Ag2HgSiTe4 (space group No. 121); r²SCAN+rVV10; electron density of states mass: 0.052 m_e; effective density of conduction states at 300 K: 3e+17 per cm³; distance to the next conduction band: 1.56 eV; hole mass: 0.48 m_e; hole density of states mass: 1.0 m_e; effective density of valence states at 300 K: 2.5e+19 per cm³